{"compound": "tetragonal Ba2SeF2", "space_group": "I4/mmm", "method": "r²SCAN+rVV10", "vibrational free energy (50 K) [meV/atom]": 28, "vibrational free energy (100 K) [meV/atom]": 23, "vibrational free energy (200 K) [meV/atom]": 1, "vibrational free energy (298 K) [meV/atom]": -31, "vibrational free energy (600 K) [meV/atom]": -175, "vibrational free energy (1000 K) [meV/atom]": -425}
{"compound": "tetragonal AlCd2AgSe4", "space_group": "I-42m", "method": "r²SCAN+rVV10", "highest phonon frequency [cm-1]": 371, "highest longitudinal phonon frequency at gamma [cm-1]": 371, "mean phonon frequency [cm-1]": 148, "Debye temperature of the mean phonon frequency [K]": 284, "widest phonon gap [cm-1]": 124, "zero point energy [meV/atom]": 27.5}
{"compound": "monoclinic Ba3P14", "space_group": "P21/c", "system": "mobile holes (h⁺)", "method": "HSE06 + SOC", "Seebeck coefficient at 600 K (doping 1e+18 per cm³) [μV/K]": 710, "Seebeck coefficient at 600 K (doping 1e+19 per cm³) [μV/K]": 512, "Seebeck coefficient at 600 K (doping 1e+20 per cm³) [μV/K]": 315, "Seebeck coefficient at 600 K (doping 1e+21 per cm³) [μV/K]": 131}
{"compound": "Ca3V2O7", "space_group": "Cm", "method": "r²SCAN+U", "magnetic moment [μB/atom]": 0.0}
{"compound": "norsethite BaMgC2O6", "space_group": "R-3c", "system": "conduction electrons", "method": "r²SCAN + SOC", "highest power factor over relaxation time (with a coefficient of at least 100 microvolt per K, 300 K) [×10¹⁰ W/(m K² s)]": 6.5}
{"compound": "orthorhombic Hg2MgS3", "space_group": "Imm2", "method": "r²SCAN + SOC", "remark": "The undoped crystal's own electrons and holes change the coefficient by 10 μV/K or more up to 10¹⁸ per cm³ at 900 K, and the second set's often at heavier doping and lower temperature too. Those values hang on the gap, and on giving electrons and holes the same relaxation time. r2SCAN usually makes a gap too narrow. HSE06 gives these bands a gap of 1.53 eV", "undoped Seebeck coefficient (600 K) [μV/K]": -552, "undoped Seebeck coefficient (900 K) [μV/K]": -360}
{"compound": "monoclinic ScAgSrS3", "space_group": "P21/m", "method": "HSE06 + SOC", "undoped Seebeck coefficient with scattering by density of states (900 K) [μV/K]": -636}
{"compound": "grossular (Al2Ca3Si3O12)", "method": "DFT-r2SCAN", "highest phonon frequency [cm-1]": 1010, "mean phonon frequency [cm-1]": 477, "Debye temperature of the mean phonon frequency [K]": 914, "widest phonon gap [cm-1]": 160, "zero point energy [meV/atom]": 88.6, "isochoric specific heat at 298 K [J/(g K)]": 0.729, "measured": "Debye temperature = 824 K (grossular garnet, 300 K)"}
{"compound": "Mg3Ti2O7", "space_group": "Cmc21", "system": "electrons", "method": "r²SCAN + SOC", "Seebeck coefficient at 600 K (doping 1e+18 per cm³) [μV/K]": -793, "Seebeck coefficient at 600 K (doping 1e+19 per cm³) [μV/K]": -594, "Seebeck coefficient at 600 K (doping 1e+20 per cm³) [μV/K]": -397, "Seebeck coefficient at 600 K (doping 1e+21 per cm³) [μV/K]": -209}
{"compound": "SrSn(PO4)2", "space_group": "C2/c", "system": "at 600 K", "method": "DFT-r2SCAN", "median free path (heat carriers) [nm]": 10, "median speed (heat carriers) [km/s]": 2.9, "median lifetime (heat carriers) [ps]": 3.2}
{"compound": "tetragonal ZnCd2MgSe4", "space_group": "I-4", "method": "r²SCAN+rVV10", "mean on site force constant (Mg) [N/m]": 102, "mean on site force constant (Cd) [N/m]": 91, "mean on site force constant (Zn) [N/m]": 96, "mean on site force constant (Se) [N/m]": 123}
{"compound": "rhombohedral PrKS2", "space_group": "R-3m", "system": "mobile holes (h⁺)", "method": "DFT-HSE06", "highest power factor over relaxation time (300 K) [×10¹⁰ W/(m K² s)]": 9.7, "highest power factor over relaxation time (600 K) [×10¹⁰ W/(m K² s)]": 33, "highest power factor over relaxation time (900 K) [×10¹⁰ W/(m K² s)]": 56}